Simulation summary

We ran r²SCANh on AgBiCu$_{23}$As$_7$S$_{32}$ [#111] and found that its formation energy per atom is -0.3 eV per atom.

We ran HSE06 on HfSnO4 [P2/c] and found that its theoretical direct gap E$_g$^dir is 5.25 eV and its theoretical band gap with SOC is 5.21 eV.

When the (10-3) surface of Sc6GeS3 [P21/m] is calculated with r²SCAN+rVV10, the surface formation energy is 1.3 J/m².

When TiV$_5$W$_3$Ag [#51] is calculated with r²SCAN, the total magnetic moment per atom is 0.0 Bohr magnetons per atom.

When the (102) surface of orthorhombic BaF2 [Pnma] is calculated with r²SCAN, the E$_{vac}$ − E$_{VBM}$ is 7.3 eV.

When Na$_3$Ge$_3$TaSi$_2$O$_{14}$ [#150] is calculated with DD-r²SCANH with spin-orbit coupling, the energy by which the lowest direct gap exceeds the band gap with the DD-r2SCANH functional is 0.21 eV.

We ran HSE06 on BiGaO$_4$ [#13] and found that its theoretical bandgap energy is 1.1 eV.

We ran r²SCAN on HfAs$_2$O$_7$ [#14] and found that its ρ is 4.68 g/cm³, its energy above the convex hull of competing phases is -34 meV atom⁻¹ and its energy of cohesion is 5.28 eV per atom.

When the PtSiS(302) surface [#198] is calculated with r²SCAN+rVV10 (remark: may be polar), the surface formation energy is 1.8 J/m².

When TaSe [#166] is calculated with r²SCAN+D4, the total magnetic moment per atom is 0.0 Bohr magnetons per atom.

We ran the study of doping limits (r²SCAN, against HSE06's band edges) on scrutinyite-type SnO$_2$ and found that its E$_{pin}$(p-type) − E$_{VBM}$ is 0.98 eV and its n-type Fermi-level limit below E$_C$ is -2.45 eV.

We ran r²SCAN on the RbPb$_{26}$Se$_{26}$F(210) surface [#225] and found that its surface formation energy is 0.3 J/m².

Experiment gives Bi2O3 (β (tetragonal)) a Young's modulus of 90 GPa (490 nm film on fused quartz, (021) oriented, nanoindentation). When Bi$_2$O$_3$ [#205] is calculated with r²SCAN, the shear modulus G is 17 GPa and the modulus of elasticity in tension is 44 GPa.

We ran r²SCAN+rVV10 on Tl$_2$CuVSe$_4$ [#70] and found that its formation energy per atom is -0.6 eV per atom.

We ran r²SCAN+rVV10 on the Nb$_2$MoAu$_2$(110) surface [#139] and found that its E$_{vac}$ − E$_F$ is 4.8 eV.

When the neutral cadmium vacancy (VCd) in Na$_2$CdO$_2$ [#139] (Cd-rich) is calculated with r²SCAN, the energy of formation is 3.4 eV.

When LuHfTaO$_6$ [#19] is calculated with HSE06 (remark: without LO-TO splitting), the highest phonon wavenumber at q = 0 (without LO–TO splitting) is 857 cm-1.

When V2WO8 [P-3m1] is calculated with r²SCAN+D4, the volume per atom is 14 Å³/atom.

When BaLaFeTiO$_6$ [#28] is calculated with HSE06, the largest site-resolved magnetic moment is 3.95 μB, the magnetization is 0.00 T and the ferromagnetic stabilization energy relative to the lowest competing magnetic order is -188 meV per magnetic atom.

We ran r²SCAN on the Be$_3$TaN$_3$(10$\bar{1}$3) surface [#194] (remark: may be polar) and found that its surface formation energy is 2.0 J/m².

We ran PBEsol on Nd$_2$NiSn [#63] and found that its ρ is 8.10 g/cm³, its energy above the convex hull of competing phases is 78 meV atom⁻¹ and its Fermi-level density of states is 0.91 per eV per atom.

We ran an optimally tuned hybrid with spin-orbit coupling on Mg$_2$HfTiN$_4$ [#5] and found that its theoretical bandgap energy is 1.8 eV.

When Mg$_2$AsN$_3$ [#9] is calculated with HSE06, the volume per atom is 12 Å³/atom.

When the Pb$_2$MgTeO$_6$(01$\bar{1}$2) surface [#148] is calculated with r²SCAN+rVV10, the surface formation energy is 1.1 J/m².